Computed values

ordered Ge₀.₉Si₀.₁ [#160], -1.2% biaxial strain in the (0001) plane by PET-OMAD-S (machine-learned potential) → strain energy E_s 3.103 meV/atom, average in-plane stress (σ_xx + σ_yy)/2 (tensile > 0) -1.897 GPa